DFT results

DFT (PBE) run on Ge2O6Ti in No. 21 (remark: doubtful) finished: CBM effective mass = 1.83 m0
DFT (PBE) run on tetragonal sodium metatantalate finished: CBM effective mass = 0.43 m0
TPSS run on HgMgSeTe in No. 160 finished: CBM effective mass = 0.05 m0
DFT (r2SCAN) run on perovskite sodium trifluorozincate, -3% (001) biaxial strain finished: CBM effective mass = 0.50 m0
DFT (PBEsol) run on cesium rubidium lithium bromide (CsRbLi4Br6) in No. 12 finished: CBM effective mass = 0.35 m0
DFT (LDA) run on magnesium zinc selenide (MgZnSe2) in No. 160 finished: CBM effective mass = 0.12 m0
DFT (LDA) run on BrMgNZn in No. 160, at 1.5 GPa finished: CBM effective mass = 0.15 m0
DFT (PBEsol) run on zinc(II) sulfide in No. 186, +1.5% (0001) biaxial strain finished: CBM effective mass = 0.16 m0 [observed: unstrained ZnS (phase not stated): electron mass = 0.28 m_e (300 K)]
MS2 run on CuGaCl4 in Cmmm, at 8 GPa finished: CBM effective mass = 0.33 m0
DFT (LDA) run on ScCu2InO4 in C2/m, -2% biaxial strain in the (001) plane finished: CBM effective mass = 0.52 m0
DFT (PBEsol) run on scandium oxysulphide in No. 194, uniaxial strain ∥ [1-100]: +1% finished: CBM effective mass = 0.79 m0
DFT (LDA) run on GeSiO4 in F-43m, on the lattice of SnSiO4 finished: CBM effective mass = 0.36 m0
DFT (PBE) run on indium gallium aluminum arsenide (InGaAl3As5) in No. 160, +0.75% (0001) biaxial strain finished: CBM effective mass = 0.04 m0
DFT (LDA) run on Ga3AlAs3Sb in Cm, -0.8% uniaxial strain along [001] (remark: doubtful: the gap is so narrow that the bands may be inverted) finished: CBM effective mass = 0.03 m0
GLLB-SC run on CO2 in C2/c finished: CBM effective mass = 1.11 m0
GLLB-SC run on beta-quartz silicon(IV) oxide, uniaxial strain ∥ [1-100]: +1.5% finished: CBM effective mass = 0.56 m0 [observed: SiO2 (amorphous): electron mass = 0.5 m_e (film, tunnelling effective mass, thermally grown thin oxide, Fowler-Nordheim tunnelling)]
DFT (PBE) run on B3As3N8 in Pm finished: CBM effective mass = 0.39 m0
DFT (r2SCAN) run on B1 caesium fluoride finished: CBM effective mass = 0.42 m0
DFT (r2SCAN) run on zinc aluminate spinel, +1.2% (001) biaxial strain finished: CBM effective mass = 0.37 m0
DFT (PBE) run on gallium aluminum selenide (GaAlSe3) in No. 8 finished: CBM effective mass = 0.19 m0
r2SCAN+rVV10 run on cubic potassium hexabromotellurate(IV) finished: CBM effective mass = 0.42 m0
DFT (PBE) run on hafnium titanium sulfide (HfTiS4) in No. 7 finished: CBM effective mass = 0.87 m0
PBE+D3 run on Ga3InSSe3 in No. 156, at 2 GPa finished: CBM effective mass = 0.11 m0
DFT (PBE) run on As2HfS6Tl2 in No. 147 finished: CBM effective mass = 1.11 m0